DFT results

At the HSE06 ΔSCF on r2SCAN geometries level, an In atom (neighbours O at 2.07, 2.07, 2.08, 2.19 and 2.37 Å; nearest metal In at 3.21 Å) in InGaZnO4 in the amorphous state (defect-free, melt-quenched sample 3) (remark: not checked against measurements; a learned potential made the glass) shows a core-level In 3d binding-energy shift (relative to its element's mean in the defect-free film) of -0.22 eV.
According to r2SCAN ΔSCF, Ni on In's site in bixbyite In2O3 in Ia-3 (charge +1, on the In site with 6 O at 2.18 Å, atom: In with 6 O at 2.11 to 2.23 Å, 3.8 Å from the defect) (remark: such values missed their lab check, which had only other elements) has a core-level In 3d binding-energy shift (relative to the same site in the perfect crystal) of 0.34 eV, a core-level In 3d binding-energy shift (relative to the mean over In's sites in the perfect crystal) of 0.35 eV, an initial-state part of the In 3d shift (relative to the same site in the perfect crystal) of 0.40 eV and a final-state (screening) part of the In 3d shift (relative to the same site in the perfect crystal) of -0.06 eV.
At the LAK ΔSCF on r2SCAN geometries level, an In atom (neighbours O at 2.03, 2.14, 2.15 and 2.63 Å; H at 1.75 Å; nearest metal In at 2.99 Å; 1.75 Å from the defect) at an O vacancy holding one H (charge +1; as H on metal; the missing O was bonded to 2 In and 2 Zn; nearest metals In at 2.1 Å, In at 2.3 Å, Zn at 2.5 Å, Zn at 3.1 Å and In at 3.7 Å) in amorphous In-Ga-Zn-O (In:Ga:Zn = 2:1:2) (remark: not checked against measurements; a learned potential made the glass; without the cell's charged background, about 0.2 eV higher per unit of positive charge) shows a core-level In 3d binding-energy shift (relative to its element's mean in the defect-free film) of -0.01 eV.
According to HSE06 ΔSCF on r2SCAN geometries, the metal atom (of those within 4 Å) whose 1s level changes most at an O vacancy (charge +2) in amorphous In-Ga-Zn oxide (In:Ga:Zn = 4:1:1) (remark: not checked against measurements; a learned potential made the glass; without the cell's charged background, about 0.2 eV higher per unit of positive charge; most sites include a lasting rearrangement of the glass) has a core-level In 3d binding-energy shift (relative to its element's mean in the defect-free film, mean over 13 sites where that is In) of 0.36 eV, a core-level In 3d binding-energy shift (relative to its element's mean in the defect-free film, lowest of 13 sites where that is In) of -0.66 eV and a core-level In 3d binding-energy shift (relative to its element's mean in the defect-free film, highest of 13 sites where that is In) of 0.92 eV.
At the HSE06 ΔSCF on r2SCAN geometries level, an In atom (neighbours O at 2.16, 2.20, 2.24, 2.24 and 2.27 Å; H at 1.90 Å; nearest metal In at 3.27 Å; 1.9 Å from the defect) at an O vacancy holding two H (charge +2; as one H on metal and a hydroxyl; the missing O was bonded to 4 In; nearest metals In at 2.1 Å, In at 2.2 Å, In at 2.3 Å, In at 2.6 Å and In at 3.6 Å) in indium gallium oxide (amorphous, 2 In per 1 Ga) (remark: not checked against measurements; a learned potential made the glass; without the cell's charged background, about 0.2 eV higher per unit of positive charge) shows a core-level In 3d binding-energy shift (relative to its element's mean in the defect-free film) of 0.08 eV.
At the HSE06 ΔSCF on r2SCAN geometries level, an In atom (with a share of the trapped electrons; neighbours O at 2.03, 2.15, 2.16 and 2.29 Å; nearest metal In at 3.01 Å; 1.93 Å from the defect) at an O vacancy (charge 0; the missing O was bonded to 4 In; nearest metals In at 1.9 Å, In at 2.1 Å, In at 2.3 Å, In at 2.3 Å and In at 3.4 Å) in amorphous In-Ga-Zn-O (In:Ga:Zn = 10:1:1) (remark: not checked against measurements; a learned potential made the glass) shows a core-level In 3d binding-energy shift (relative to its element's mean in the defect-free film) of -0.40 eV.
At the LAK ΔSCF on r2SCAN geometries level, an In atom (neighbours O at 2.07, 2.11, 2.11, 2.22 and 2.22 Å; nearest metal Ga at 3.27 Å; 2.59 Å from the defect) at interstitial H (charge +1; as a hydroxyl; nearest metals In at 2.6 Å, In at 2.8 Å, In at 2.9 Å, In at 3.0 Å and Ga at 3.1 Å) in amorphous In-Ga-Zn-O (In:Ga:Zn = 2:2:1) (remark: not checked against measurements; a learned potential made the glass; without the cell's charged background, about 0.2 eV higher per unit of positive charge) shows a core-level In 3d binding-energy shift (relative to its element's mean in the defect-free film) of 0.42 eV.
According to LAK ΔSCF on r2SCAN geometries, an In atom (neighbours O at 2.07, 2.10, 2.10, 2.14 and 2.43 Å; nearest metal Ga at 3.38 Å; 2.8 Å from the defect) at interstitial H (charge +1; as a hydroxyl; nearest metals In at 2.5 Å, In at 2.8 Å, In at 2.9 Å, In at 3.1 Å and In at 3.1 Å) in amorphous In-Ga-Zn-O (In:Ga:Zn = 3:1:1) (remark: not checked against measurements; a learned potential made the glass; without the cell's charged background, about 0.2 eV higher per unit of positive charge) has a core-level In 3d binding-energy shift (relative to its element's mean in the defect-free film) of 0.55 eV.